Calculated properties

Q: What does HSE06 give for Re on Al's site in GaAl7N8 (space group Cm) (an ordered alloy, on the 4b site with 4 N neighbours at a mean 1.89 Å)?
A: The minimum stable charge q<sub>min</sub> is -2 e.

Task: estimate the r2SCAN with HSE06 band edges result for Ru<sub>Ga</sub> in cubic ordered Ga<sub>0.25</sub>Al<sub>0.75</sub>P (space group #215) (ordered phase of the alloy) (remark: a charge may not be stable).
Answer: minimum stable charge q<sub>min</sub> -2 e